Computed values

Sr2HgAsSb (space group Cmc21) was studied in BEEF-vdW, where its computed band gap equals 0.00 eV.

The (0 1 0) facet of VMoW₂O₈ (space group Cmmm, no. 65) (3.4 Å film) was studied in WC, where its computed band gap equals 0.00 eV.